When a substitutional Li impurity at the Mg site in MgCdTe2 (space group No. 115) (1/8 substitution) is calculated with PET-OMat-S (machine-learned potential), the substitutional energy is 0.33 eV.
When a substitutional Bi impurity at the Ti site in trirutile Li2TiF6 (1/4 substitution) is calculated with PBE, the substitutional energy is 7.44 eV.
When a substitutional Ga impurity at the Si site (next to 1 Ge and 3 Si) in GeSi2 (space group No. 164) (-1.2% equibiaxial strain in (0001) ∥ cubic {111}, replacing 1 in every 36) is calculated with PBE, the substitutional energy is 0.21 eV.
We ran LDA on Mn substituting for Si (site 4 of 6) in Si6Ge5Sn (space group P3m1) (1 in 18) (remark: doubtful: it includes the strain energy of another functional's geometry) and found that its substitutional energy is 2.03 eV.
When a substitutional O impurity at the N site (site 2 of 4) in GeSi2N4 (space group No. 11) (1/16 substitution) is calculated with optB88-vdW (remark: doubtful: it includes the strain energy of another functional's geometry), the substitutional energy is 0.85 eV.
When N substituting for C (site 2 of 3) in Ti8C5 (space group R-3m) (1 in 20) is calculated with r2SCAN, the substitutional energy is -2.09 eV.
We ran PET-OMat-S (machine-learned potential) on a substitutional Bi impurity at the Ge site in Li2SrGeS4 (space group No. 121) (+0.8% (001) epitaxial strain, dopant fraction 1/4) and found that its substitutional energy is 2.21 eV.
We ran r2SCAN+D3(BJ) on a substitutional Hg impurity at the Al site (site 1 of 2) in rhombohedral Al4C3 (space group No. 166) (1/16 substitution) (remark: doubtful: it includes the strain energy of another functional's geometry) and found that its substitutional energy is 5.80 eV.